Within DD-PBE0 on HSE06 geometries, a pair made of a Sc-for-Hf substitution and an Y-for-Hf substitution in ordered Hf0.5Zr0.5O2 (No. 7) (polar orthorhombic phase, Hf and Zr in alternate (001) planes, charge -1, spin 1/2, about C1 symmetry, nucleus: O with 1 Hf at 2.08 Å, 1 Sc at 2.19 Å, 1 Zr at 2.22 Å and 1 O at 2.33 Å, 2.33 Å from the atom with the most spin) (remark: this charge is never the stable one) is found to have an isotropic ¹⁷O hyperfine constant A_iso of -52.1 MHz, an anisotropic ¹⁷O hyperfine coupling constant b (A∥ = a + 2b) of -64.9 MHz, a ¹⁷O quadrupolar coupling constant C_Q of -6.06 MHz and a N↑ − N↓ in the atom's Voronoi cell of 0.406 electrons.
Within r²SCAN on HSE06 geometries, a pair made of an Al-for-Zr substitution and a Ga-for-Zr substitution in monoclinic zirconium oxide (charge -1, spin 1/2, about C1 symmetry, nucleus: O with 1 Ga at 1.91 Å and 2 Zr at 2.13 to 2.19 Å, 2.56 Å from the atom with the most spin) (remark: this charge is never the stable one; in a test radical the isotropic part was over 25% off the all-electron value) is found to have an isotropic ¹⁷O hyperfine constant A_iso of -21.1 MHz and an anisotropic ¹⁷O hyperfine coupling constant b (A∥ = a + 2b) of -16.1 MHz.
Within HSE06, a pair made of a Ga-for-Al substitution and a Mg-for-Al substitution in corundum (aluminium oxide) (charge +2, spin 3/2, about C1 symmetry, nucleus: O with 3 Al at 1.90 to 2.00 Å, with the most spin) is found to have an isotropic ¹⁷O hyperfine constant A_iso of -18.5 MHz, an anisotropic ¹⁷O hyperfine coupling constant b (A∥ = a + 2b) of -40.5 MHz, a ¹⁷O quadrupolar coupling constant C_Q of -12.6 MHz, a η_EFG of 0.14, a N↑ − N↓ in the atom's Voronoi cell of 0.804 electrons and a net s-electron spin within the atom's projector augmented-wave sphere of 0.013 electrons.
Al on Si's site next to B on Si's site in Si2N2O (Cmc21) (charge -1, spin 1/2, about C1 symmetry, nucleus: O with 2 Si at 1.62 to 1.63 Å, 2.72 Å from the atom with the most spin) was studied in HSE06, where its isotropic ¹⁷O hyperfine constant A_iso equals -1.90 MHz, its anisotropic ¹⁷O hyperfine coupling constant b (A∥ = a + 2b) equals -3.56 MHz, its ¹⁷O quadrupolar coupling constant C_Q equals -5.52 MHz, its η_EFG equals 0.02, its N↑ − N↓ in the atom's Voronoi cell equals 0.018 electrons and its integrated p spin density inside the atomic PAW sphere equals 0.016 electrons.
A Se-for-O substitution in monoclinic hafnium dioxide (No. 14) (charge +1, spin 1/2, on the O site with 3 Hf at a mean 2.08 Å, about C1 symmetry, nucleus: O with 3 Hf at 2.08 to 2.19 Å, 2.55 Å from the atom with the most spin) was studied in r²SCAN on HSE06 geometries (remark: this charge is never the stable one; in a test radical the isotropic part was over 25% off the all-electron value), where its isotropic ¹⁷O hyperfine constant A_iso equals -15.1 MHz and its anisotropic ¹⁷O hyperfine coupling constant b (A∥ = a + 2b) equals -8.91 MHz.
Hf on Ge's site next to Si on Ge's site in α-quartz GeO2 (P3121) (charge +1, spin 1/2, about C1 symmetry, nucleus: O with 1 Si at 1.60 Å and 1 Ge at 1.76 Å, 2.53 Å from the atom with the most spin) was studied in r²SCAN on HSE06 geometries (remark: HSE06, which gave the structure, may spread the hole too far; in a test radical the isotropic part was over 25% off the all-electron value), where its isotropic ¹⁷O hyperfine constant A_iso equals -13.3 MHz and its anisotropic ¹⁷O hyperfine coupling constant b (A∥ = a + 2b) equals -23.1 MHz.
A Pd-for-Ga substitution in beta-gallia (No. 12) (charge 0, spin 1/2, on the Ga site with 6 O at a mean 2.00 Å, about C1 symmetry, nucleus: O with 3 Ga at 1.88 to 2.10 Å and 1 Pd at 2.06 Å, 2.06 Å from the atom with the most spin) was studied in HSE06, where its isotropic ¹⁷O hyperfine constant A_iso equals -20.3 MHz, its anisotropic ¹⁷O hyperfine coupling constant b (A∥ = a + 2b) equals -4.80 MHz, its ¹⁷O quadrupolar coupling constant C_Q equals -2.95 MHz, its η_EFG equals 0.68, its N↑ − N↓ in the atom's Voronoi cell equals 0.024 electrons and its net s-electron spin within the atom's projector augmented-wave sphere equals 0.002 electrons.
A Hg-for-Si substitution in quartz (silicon dioxide) (No. 154) (charge +1, spin 3/2, about C1 symmetry, nucleus: O with 1 Si at 1.62 Å and 1 Hg at 1.93 Å, 2.97 Å from the atom with the most spin) was studied in PBEsol on HSE06 geometries (remark: a lower, rearranged state exists; the ground state is unsure), where its isotropic ¹⁷O hyperfine constant A_iso equals -1.91 MHz, its anisotropic ¹⁷O hyperfine coupling constant b (A∥ = a + 2b) equals -8.65 MHz, its ¹⁷O quadrupolar coupling constant C_Q equals -5.75 MHz and its N↑ − N↓ in the atom's Voronoi cell equals 0.206 electrons.
Within PBEsol on HSE06 geometries, a pair made of a Ga-for-Mg substitution and a Ga-for-Mg substitution in magnesia (charge -1, spin 1/2, about C2h symmetry, nucleus: O with 5 Mg at 2.01 to 2.15 Å and 1 Ga at 2.23 Å, 2.23 Å from the atom with the most spin, mean of 4 alike) (remark: this charge is never the stable one) is found to have an isotropic ¹⁷O hyperfine constant A_iso of -47.8 MHz, an anisotropic ¹⁷O hyperfine coupling constant b (A∥ = a + 2b) of -7.25 MHz, a ¹⁷O quadrupolar coupling constant C_Q of -0.52 MHz and a N↑ − N↓ in the atom's Voronoi cell of 0.048 electrons.
Within DD-PBE0 on HSE06 geometries, a Cu-for-Hf substitution in hafnium orthosilicate (No. 141) (charge +1, spin 2, about C1 symmetry, nucleus: O with 1 Si at 1.64 Å, 1 Cu at 1.93 Å and 1 Hf at 2.16 Å, 1.93 Å from the atom with the most spin) (remark: a lower, rearranged state exists) is found to have an isotropic ¹⁷O hyperfine constant A_iso of -14.3 MHz, an anisotropic ¹⁷O hyperfine coupling constant b (A∥ = a + 2b) of -14.1 MHz, a ¹⁷O quadrupolar coupling constant C_Q of 6.75 MHz and a N↑ − N↓ in the atom's Voronoi cell of 0.319 electrons.
A pair made of a Sn-for-In substitution and a Zn-for-In substitution in bixbyite indium sesquioxide (No. 206) (charge +1, spin 1/2, on the In site with 6 O at a mean 2.19 Å and the In site with 6 O at a mean 2.19 Å, about C1 symmetry, nucleus: O with 4 In at 2.15 to 2.29 Å, 2.66 Å from the atom with the most spin) was studied in DD-PBE0 on HSE06 geometries (remark: a lower, rearranged state exists), where its isotropic ¹⁷O hyperfine constant A_iso equals -11.8 MHz, its anisotropic ¹⁷O hyperfine coupling constant b (A∥ = a + 2b) equals -15.9 MHz, its ¹⁷O quadrupolar coupling constant C_Q equals -1.27 MHz and its N↑ − N↓ in the atom's Voronoi cell equals 0.090 electrons.
Within r²SCAN on HSE06 geometries, a pair made of a F-for-O substitution and an In-for-Sn substitution in rutile stannic oxide (charge +1, spin 1/2, about Cs symmetry, nucleus: O with 2 Sn at 2.17 to 2.18 Å and 1 In at 2.29 Å, with the most spin) (remark: in a test radical the isotropic part was over 25% off the all-electron value) is found to have an isotropic ¹⁷O hyperfine constant A_iso of -78.2 MHz and an anisotropic ¹⁷O hyperfine coupling constant b (A∥ = a + 2b) of -99.4 MHz.